When AlCu₂BS₄ (C2) is calculated with B3PW91, the threshold energy for strong absorption (10 per micrometer) is 4.398 eV, the reflectance R at λ = 589 nm is 18.79 %, the refractive index at 589 nm is 2.530, the extinction coefficient k at 589 nm is 0.000, the refractive index at 193 nm is 2.480 and the extinction coefficient k at 193 nm is 1.401.

When CuCo₂Ru (I4̄m2) is calculated with DFT-r2SCAN, the unit-cell parameter a is 3.656 Å and the c is 7.230 Å.

We ran DFT (LDA) on Sn substituting for Ta in TaCr2 (Fd-3m) (1 in 8) and found that its DOS near EF (about ±0.4 eV) is 0.942 states/eV per atom.

We ran DFT-PBEsol on the (010) surface plane of AlGaSc₃N₅ (Imm2) (8.8-Å-thick slab) and found that its ionization potential is 4.07 eV.

We ran DFT-PBEsol on an In atom occupying a Bi lattice site in BiAgYb (P6₃mc) (1-in-12 replacement) (remark: doubtful: the average over energy may be far from the value at the Fermi level itself, and can even change the other way) and found that its DOS near EF (about ±0.4 eV) is 4.752 states/eV per atom.

We ran r²SCAN+SOC on a two-dimensional structure of ZrHfS₂Te₂ (C2/m) (3L) and found that its work function φ is 5.05 eV.

We ran DFT-HSE06 on the (110) surface of SrMnZrN3 (P21/m) (9.0 Å film) and found that its calculated E_gap is 0.87 eV.

When a Te atom occupying a Sb lattice site (site 5 of 5) in Al₆In₂As₃Sb₅ (R3m) (1-in-15 replacement) is calculated with optB88-vdW (remark: doubtful: it includes the strain energy of another functional's geometry), the substitution energy E_sub is 0.34 eV.

When the (101̄0) surface plane of In₃NiRh₂ (P3̄m1) (11.6-Å-thick slab) is calculated with HSE12s (remark: doubtful: it includes the strain energy of another functional's geometry), the surface energy is 1.34 J/m².

When the (010) surface plane of Cd₂Pb₂S₃Te (Cm) (8.2-Å-thick slab) is calculated with DFT-PBEsol, the ionization potential is 4.95 eV.

We ran PBEsol+D3(BJ) on the (100) surface of RbCuCl3 (I4/mcm) (14.1 Å film) (remark: doubtful: the k-mesh, or the interpolation on it, may be too coarse) and found that its DOS near EF (about ±0.2 eV) is 0.128 states/eV per atom.

We ran TPSSh on a neutral Ag vacancy in AgRhF4 (C2/c) (24-atom cell) and found that its calculated largest eigenvalue gap in the neighborhood of the Fermi level is 2.030 eV, its calculated energy gap between occupied and unoccupied states is 0.000 eV, its net magnetic moment of the simulation cell (spin only) is 1 Bohr magnetons and its maximum spin magnetic moment on a single atom is 0.204 Bohr magnetons.

When the (001) surface of WSTe (F-43m) (15.2 Å film) is calculated with r²SCAN+SOC, the DOS near EF (about ±0.2 eV) is 0.581 states/eV per atom.

When Al₅Ag₃ (P4mm) is calculated with DFT-PBEsol, the DOS near EF (about ±0.4 eV) is 0.314 states/eV per atom.

When a neutral vacant Br site (4-fold site) in SnNa₂Br₄ (Cmmm) (periodic cell with 28 atoms) is calculated with DFT-HSE06, the calculated largest eigenvalue gap in the neighborhood of the Fermi level is 1.783 eV, the calculated energy gap between occupied and unoccupied states is 0.884 eV, the net magnetic moment of the simulation cell (spin only) is 1 Bohr magnetons and the maximum spin magnetic moment on a single atom is 0.187 Bohr magnetons.

We ran DFT-HSE06 on a neutral Ga vacancy in SrCo2Ga2 (I4/mmm) (25-atom cell) and found that its DOS near EF (about ±0.4 eV) is 0.330 states/eV per atom, its spin polarisation of the electronic states near the Fermi level is 7.88 %, its net magnetic moment of the simulation cell (spin only) is 15.1 Bohr magnetons and its maximum spin magnetic moment on a single atom is 1.881 Bohr magnetons.

We ran DFT-HSE06 on a P atom occupying a N lattice site in MoTiCN (P6₃mc) (1-in-8 replacement) (remark: doubtful: it includes the strain energy of another functional's geometry) and found that its substitution energy E_sub is 2.19 eV.

When AuZn₄P₇ (P1) (intermediate pair configuration) is calculated with DFT-HSE06 (remark: doubtful: it includes the strain energy of another functional's geometry), the pair interaction energy (negative = attractive) is -0.373 eV.

When the (001) surface plane of rock salt tin(II) selenide (14.9-Å-thick slab) is calculated with DFT-r2SCAN, the surface energy is 0.19 J/m².

When a Bi atom occupying a W lattice site (next to 6 Se) in WTaSSe₃ (P3m1) (1-in-6 replacement) is calculated with DFT-r2SCAN (remark: doubtful: it includes the strain energy of another functional's geometry), the substitution energy E_sub is 4.18 eV.

When a (101̄0)-oriented film of InRh₂Ba (thickness t ≈ 12 Å (ordered-cell indices), Ir substitution at the outermost Rh sites) is calculated with DFT (LDA), the DOS near EF (about ±0.2 eV) is 0.802 states/eV per atom.

We ran DFT-PBEsol on La3YO6 (Cm) and found that its average bond length from La to its 7 closest atoms is 2.493 Å and its average bond length from Y to its 7 closest atoms is 2.426 Å.

When the (110) surface plane of Al₅Ni₂Co₂Ru (P4mm) (6.2-Å-thick slab) is calculated with DFT-HSE06, the calculated E_gap is 0.00 eV.

When the (110) surface plane of SnMgSb₂ (I4̄2d) (9.2-Å-thick slab) is calculated with DFT-PBEsol, the calculated Eg (direct) is 0.633 eV.

We ran DFT-HSE06 on the (110) surface plane of Fe₃Ta₂La (P4/mmm) (4.3-Å-thick slab) and found that its magnetic moment per atom is 0.59 Bohr magnetons per atom.

We ran DFT-r2SCAN on a two-dimensional structure of P₂S₃ (diphosphorus trisulfide) (Pmn2₁) (3L) and found that its conduction band minimum below the vacuum level is 3.61 eV.

When a neutral Cu-on-Ni antisite in V2NiCu (P4/mmm) (36-atom cell) is calculated with DFT-HSE06, the DOS near EF (about ±0.4 eV) is 0.643 states/eV per atom.

When the (001) surface plane of IrScO₄ (P2₁/c) (7.0-Å-thick slab) is calculated with WC, the conduction band minimum below the vacuum level is 5.78 eV.

When a Sr atom occupying a La lattice site in Ag₃Pt₂La (P6/mmm) (1-in-6 replacement) is calculated with DFT-PBEsol, the substitution energy E_sub is 0.79 eV.

When PdCrAs (Pnma) is calculated with DFT-PBEsol, the volume is 14.8 Å3/atom.

We ran r²SCAN+D3(BJ)-ATM on Nb₂MoTa₉C₆ (Cm) (near pair) and found that its DOS near EF (about ±0.4 eV) is 0.312 states/eV per atom.

When YSc3Ru6Ni2 (R3m) is calculated with DFT-r2SCAN, the DOS near EF (about ±0.4 eV) is 0.786 states/eV per atom and the alloy formation enthalpy from the R3̄m parent compounds Sc₂Ru₃Ni and Y₂Ru₃Ni is 6.444 meV/atom.